First-principles data

crystal, symmetry, theory, remark, E − E(Cmc21) [meV per atom]
α-SnO, P4/nmm, r2SCAN+rVV10, doubtful: it includes the strain energy of another functional's geometry, -150.2
Al2O3 (aluminum(III) oxide), "R-3, #148", rSCAN, -, -20.94
NiAs, F-43m, DFT-r2SCAN, doubtful: it includes the strain energy of another functional's geometry, 329.3
BiPd, "P63/mmc, #194", MACE-MPA-0 (machine-learned potential), -, -9.11